Within r²SCAN+rVV10, Ni2PtCo2 (10-11) [R-3m, No. 166] (4.4-Å-thick slab) is found to have a net moment of 1.23 μB/atom.
CrAsTe [Pca21] was studied in SCAN+rVV10, where its net moment equals 1.00 μB/atom.
IrCs2Cl4Br2 (100) [I4/mmm, No. 139] (14.8-Å-thick slab) was studied in HSE12, where its net moment equals 0.11 μB/atom.
GaZnFe4 (110) [C2/m, No. 12] (10.5-Å-thick slab) was studied in r2SCAN meta-GGA, where its net moment equals 1.78 μB/atom.
Ga3Co4Ge (110) [P4/mmm, No. 123] (8.0-Å-thick slab) was studied in HSE06 hybrid DFT, where its net moment equals 0.67 μB/atom.
CoMnTiGe (110) [F-43m, No. 216] (8.1-Å-thick slab) was studied in DFT (PBEsol), where its net moment equals 0.34 μB/atom.
Within DFT-LDA, the (001) surface of PuB12 [Fm-3m] (11.1 Å film) is found to have a net moment of 0.36 μB/atom.
Within DFT-LDA, Fe [Fm-3m] (remark: doubtful) is found to have a net moment of 0.00 μB/atom. Experimentally, Fe (Im-3m) has a saturation moment per atom of 2.22 μB (from saturation magnetisation).
Within DFT (PBEsol), RhRb3CsO4 [Cm, No. 8] is found to have a net moment of 0.33 μB/atom.
EuLiO2 (100) [Pnma, No. 62] (11.3-Å-thick slab) was studied in HSE06 hybrid DFT, where its net moment equals 1.50 μB/atom.
hexagonal gadolinium sesquioxide was studied in PBEsol+SOC, where its net moment equals 2.78 μB/atom.
The (110) surface of Mn3Fe4 [C2/m] (7.6 Å film) was studied in DFT-LDA, where its net moment equals 1.45 μB/atom.
Within r2SCAN meta-GGA, Co2CaSb2 (100) [I4/mmm, No. 139] (8.5-Å-thick slab) is found to have a net moment of 0.60 μB/atom.
GdRbTe4 [P4/nbm, No. 125] was studied in DFT (PBEsol), where its net moment equals 1.16 μB/atom.
A (110) film of Ir5CoAl4 (about 8 Å thick) was studied in DFT (PBEsol), where its net moment equals 0.26 μB/atom.
A film with its surfaces parallel to the (0001) planes of PdCo3 (thickness of about 8 Å, with substitution of the outermost Pd by W) was studied in DFT (PBEsol), where its net moment equals 0.93 μB/atom.